Simulation summary

DFT-PBEsol gives C2 N4 Nb1 Ta5 [No. 44] (remark: doubtful: it includes the strain energy of another functional's geometry) an energy relative to the composition-weighted average of Ta3CN2 and Nb3CN2 in their Amm2 forms of -6.124 meV/atom.